First-principles data

1. Mo45Si30O25 with an amorphous structure, quenched from the melt, no thermal motion: r2SCAN + Kubo-Greenwood on PBEsol geometries (remark: this method missed its lab check on glasses; its elements have begun to separate, so it may depend on the cell's size; a learned potential made the glass) ρ_res 297 μΩ-cm
2. cubic iridium in Fm-3m, sulfur atoms randomly occupying iridium lattice sites, concentration of 2.9 per 100 host sites, no thermal vibrations, isotropic average: r2SCAN + Kubo-Greenwood on PBEsol geometries (remark: not fully relaxed) ρ0 14.4 μΩ-cm, residual electrical resistivity normalized by defect concentration 5.0 μΩ cm per % of sites
3. cubic cobalt aluminide in Pm-3m, randomly located aluminum vacancy defects (V_Al), 2.8 per 100 lattice sites, i.e. 6% of the Al sublattice, ferromagnetic initialization, static lattice, directionally averaged, two-current model: LDA + Kubo-Greenwood on PBEsol geometries (remark: the extrapolation to zero broadening is over 20% unsure; spin mixing could raise it) ρ0 28.5 μΩ-cm, residual electrical resistivity normalized by defect concentration 10 μΩ cm per % of sites
4. Ru36Ta54C10 with an amorphous structure, quenched from the melt, no thermal motion: r2SCAN + Kubo-Greenwood on PBEsol geometries (remark: this method missed its lab check on glasses; a learned potential made the glass) ρ_res 157 μΩ-cm
5. Ti54Si36O10 with an amorphous structure, quenched from the melt, no thermal motion: r2SCAN + Kubo-Greenwood on PBEsol geometries (remark: this method missed its lab check on glasses; a learned potential made the glass) ρ_res 214 μΩ-cm
6. Mo60Si15O25 with an amorphous structure, quenched from the melt, no thermal motion: r2SCAN + Kubo-Greenwood on PBEsol geometries (remark: this method missed its lab check on glasses; a learned potential made the glass) ρ_res 243 μΩ-cm
7. Ti54N36O10 with an amorphous structure, quenched from the melt, no thermal motion: r2SCAN + Kubo-Greenwood on PBEsol geometries (remark: this method missed its lab check on glasses; one sample is partly crystalline; a learned potential made the glass) ρ_res 257 μΩ-cm
8. tetragonal Ru2Al3 in I4/mmm, chlorine atoms randomly occupying aluminum lattice sites, 6.0 defects per 100 lattice sites, i.e. 10% of the Al sublattice, static lattice, directionally averaged: LDA + Kubo-Greenwood on PBEsol geometries ρ0 247 μΩ-cm, residual electrical resistivity normalized by defect concentration 41 μΩ cm per % of sites
9. cubic cobalt disilicide in Fm-3m, platinum atoms randomly occupying cobalt lattice sites, 12.1 defects per 100 lattice sites, i.e. 36% of the Co sublattice, static lattice, directionally averaged: PBEsol + Kubo-Greenwood (remark: the extrapolation to zero broadening is over 20% unsure) ρ0 13.3 μΩ-cm, residual electrical resistivity normalized by defect concentration 1.1 μΩ cm per % of sites
10. ZrSi2 in Cmcm, randomly placed Si atoms on Zr sites, 5.9 per 100 lattice sites, or 18% of the Zr sites, atoms at rest, averaged over directions: LDA + Kubo-Greenwood on PBEsol geometries (remark: many defects may have changed form on relaxing; not fully relaxed) ρ0 138 μΩ-cm, residual electrical resistivity normalized by defect concentration 23 μΩ cm per % of sites
11. amorphous Ti60Al15O25, melt-quenched, atoms at rest: r2SCAN + Kubo-Greenwood on PBEsol geometries (remark: this method missed its lab check on glasses; a learned potential made the glass) ρ_res 240 μΩ-cm
12. Ti36W24N40 with an amorphous structure, quenched from the melt, no thermal motion: r2SCAN + Kubo-Greenwood on PBEsol geometries (remark: this method missed its lab check on glasses; its elements have begun to separate, so it may depend on the cell's size; a learned potential made the glass) ρ_res 232 μΩ-cm
13. Ir24Ta36N40 with an amorphous structure, quenched from the melt, no thermal motion: r2SCAN + Kubo-Greenwood on PBEsol geometries (remark: this method missed its lab check on glasses; the true value may be far higher, owing to localization; its elements have begun to separate, so it may depend on the cell's size; a learned potential made the glass) ρ_res 418 μΩ-cm
14. Mo72Si18O10 with an amorphous structure, quenched from the melt, no thermal motion: r2SCAN + Kubo-Greenwood on PBEsol geometries (remark: this method missed its lab check on glasses; a learned potential made the glass) ρ_res 155 μΩ-cm
15. cubic rhodium in Fm-3m, platinum atoms randomly occupying rhodium lattice sites, concentration of 5.8 per 100 host sites, no thermal vibrations, isotropic average: LDA + Kubo-Greenwood on PBEsol geometries (remark: the extrapolation to zero broadening is over 20% unsure; may be somewhat high, as the method gives the perfect crystal a resistivity too; spin-orbit coupling, which is left out, would probably raise it) ρ0 1.2 μΩ-cm, residual electrical resistivity normalized by defect concentration 0.21 μΩ cm per % of sites
16. Al3Sc in Pm-3m, randomly placed Rh atoms on Al sites, 12.0 per 100 lattice sites, or 16% of the Al sites, atoms at rest, averaged over directions: LDA + Kubo-Greenwood on PBEsol geometries ρ0 116 μΩ-cm, residual electrical resistivity normalized by defect concentration 9.7 μΩ cm per % of sites